Crystal & Symmetry & Functional & Result \\
\hline
CuFeCrSe4 & P4122 & DFT (r2SCAN) & bulk modulus B 76 GPa \\
C20H20F4N8O10 & P-1 & r2SCAN+rVV10 & splitting of the top two valence bands 0.02 eV \\
Cs3Nb2AsSe11 & Cc & r2SCAN+rVV10 & m*_DOS (electrons) 3.3 mₑ; effective density of states in the conduction band at 300 K 1.5e+20 cm⁻³; splitting between the lowest and second-lowest conduction bands 0.00 eV; effective hole mass 3.5 mₑ; density of states effective mass of holes 3.8 mₑ; effective DOS N_v (T = 300 K) 1.9e+20 cm⁻³ \\
La3AuAl3Sn2 & P-62m & DFT (r2SCAN) & magnitude of the Al quadrupole coupling constant 3.96 MHz; highest zero-field quadrupole resonance frequency of the Al nuclei 1.19 MHz; zz component of the Sn electric-field-gradient tensor in its principal axis system -23.6 ×10²¹ V/m²; quadrupole asymmetry parameter for tin 0.00 \\